DFT results

r2SCAN run on rhenium interstitial in amorphous Hf41Si11N48, relaxed from the largest voids, mean over sites (remark: a learned potential made the glass) finished: Bader charge of Re (at the easiest hop's saddle) = -0.76 e, Bader volume of Re (at the easiest hop's saddle) = 23.1 Å³, magnetic moment of Re (at the easiest hop's saddle) = 0.1 μB, distance from Re to its nearest atom (at the easiest hop's saddle) = 2.17 Å
r2SCAN run on IrSi (iridium silicide) (Pnma), Re hopping between interstitial positions, axes b < a < c finished: Bader charge of Re (at the transition state) = -0.17 e, magnetic moment of Re (at the transition state) = 0 μB, relaxation volume (at the transition state) = 19.0 Å³, shortest Re-Si distance (at the transition state) = 2.34 Å, shortest Re-Ir distance (at the transition state) = 2.52 Å